Simulation summary

O-deficient site (V_O) with 2 F added, close to the a-Al2O3/a-InGaZn4O7 interface, within non-crystalline Al2O3, 1.9 Å from interface no. 1 / TASK (remark: one site in one model; shallow levels aren't counted) / most stable charge state over the full EF range of the a-InGaZn4O7 bandgap: 0.00 e
H interstitial near the amorphous HfO2/amorphous InGaZn4O7 interface, on the a-HfO2 side, 0.7 Å from interface 2, bonds: 1 O at charge +1, 1 In and 1 Zn at charge -1 / TASK (remark: one site in one model; shallow levels aren't counted) / most stable charge state over the full EF range of the a-InGaZn4O7 bandgap: 1 e